DFT results

When a free-standing (001) film of 6 cation layers cut from tetragonal (P42/nmc) Hf0.5Zr0.5O2 (indexed on a 3.6 × 3.6 × 5.2 Å cell, Hf and Zr in alternate planes, at +1.5% biaxial strain, bare) is calculated with r2SCAN+rVV10 (remark: this method missed its lab check; it may have no barrier to the lower form; only metastable), the interlayer relaxation between cation layers 1 and 2 relative to the bulk (numbered from the surface, averaged over both faces) is 6.1 %, the interlayer relaxation between cation layers 2 and 3 relative to the bulk (numbered from the surface, averaged over both faces) is 0.2 % and the interlayer relaxation between cation layers 3 and 4 relative to the bulk (numbered from the surface, averaged over both faces) is 1.2 %.